Calculations on tetragonal BaY₂PtO₅ (P4/mbm) with r2SCAN yield a net magnetic moment μ of 0.00 μ_B/atom.
Calculations on tetragonal CdIn₂SiAs₄ (I4̄2m) with r2SCAN+rVV10 yield a net magnetic moment μ of 0.00 μ_B/atom.
Calculations on inverse trirutile Cr₂WO₆ (P4₂/mnm) with r2SCAN+U+rVV10 yield a net magnetic moment μ of 0.00 μ_B/atom.
With r2SCAN, we obtain for stannite Ag₂CdGeSe₄ a net magnetic moment μ of 0.00 μ_B/atom.
With r2SCAN+U, we obtain for CeVO4Cl (C2/m) a net magnetic moment μ of 0.00 μ_B/atom.
With HSE06+D3, we obtain for chalcopyrite BeSnAs₂ a net magnetic moment μ of 0.00 μ_B/atom.
With HSE06, we obtain for tetragonal hafnium orthosilicate (HfSiO₄) (I4₁/amd) a net magnetic moment μ of 0.00 μ_B/atom.
Calculations on Mg2GaCr3S8 (R-3m) with r2SCAN yield a net magnetic moment μ of 0.00 μ_B/atom.